PtRhCo6 in P-6m2 was studied in r2SCAN meta-GGA, where its volume-normalised absorption cross-section of a small spherical particle in water over 400–700 nm equals 9.5 μm²/μm³ and its volume-normalised absorption cross-section of a small spherical particle in water over 700–1350 nm equals 3.2 μm²/μm³.

MnZn3Se4 in P-43m was studied in r2SCAN meta-GGA, where its average volume per atom equals 23.6 Å³/atom.

Within r2SCAN meta-GGA, Bi14WO24 in I4/m is found to have a shortest W–O bond length of 1.86 Å and a shortest Bi–O bond length of 2.08 Å.

BaRh2Al5 in Immm was studied in r2SCAN meta-GGA, where its bulk modulus K equals 45 GPa.